Simulation summary

intermetallic Mg3Pd12Al (space group P4/mmm), neutral Pd monovacancy (site 2 of 5), 32-atom cell, from the pure elements
functional: PET-OMat-S (machine-learned potential)
formation enthalpy: 0.93 eV

WMo3Ge5Si3 (space group P4mm), neutral W monovacancy, 48-atom cell, from the pure elements
functional: DFT-r2SCAN
formation enthalpy: 2.92 eV

Mg2Hg4Se3Te3 (space group P1), neutral Mg monovacancy (next to 3 Se and 1 Te), 36-atom cell, from the pure elements
functional: PET-OMAD-S+D3(BJ) (machine-learned potential)
formation enthalpy: 3.21 eV

calcium lanthanum indium oxide CaLa2InO (space group P4/mmm), neutral Ca antisite on the La site, 30-atom cell, from the pure elements
functional: r2SCAN+D3(BJ)
formation enthalpy: -0.06 eV